DFT results

Ce3AgSiS7 (P63), at 600 K / DFT (r2SCAN) / phononic part of the thermal conductivity: 1.0 W m-1 K-1 / monoisotopic lattice thermal conductivity: 1.1 W m-1 K-1 / κ$_L$ at 100 nm grain size: 0.90 W m-1 K-1 / phonon thermal diffusivity D$_{ph}$: 0.58 mm²/s / volumetric heat capacity at constant volume: 1.79 MJ/(m³ K) / heat-capacity-weighted anharmonic phonon linewidth as a percentage of frequency: 4.8
BaCo2(PO4)2·H2O (C2) / r2SCAN+U / energy above the hull (EAH): 6 meV atom⁻¹ / theoretical density: 4.09 g/cm^3
zabuyelite (Li2CO3) (C2/c), electrons / HSE06+SOC / thermoelectric power at 600 K and a carrier density of 1e+18 cm⁻³: -689 uV/K / thermoelectric power at 600 K and a carrier density of 1e+19 cm⁻³: -491 uV/K / thermoelectric power at 600 K and a carrier density of 1e+20 cm⁻³: -294 uV/K / thermoelectric power at 600 K and a carrier density of 1e+21 cm⁻³: -113 uV/K
tetragonal Cu$_2$MgGeTe$_4$ (No. 121) / r2SCAN+rVV10 / 1D u$_{rms}$(Cu) at 0 K: 0.053 Å / 1D u$_{rms}$(Mg) at 0 K: 0.063 Å / 1D u$_{rms}$(Ge) at 0 K: 0.043 Å / 1D u$_{rms}$(Te) at 0 K: 0.041 Å